DFT results

compound; symmetry; case; functional; work function [eV]
Lu-Cu-In compound Lu₂Cu₂In; P4/mbm; (100)-oriented surface, 7.2 Å film; HSE06; 3.36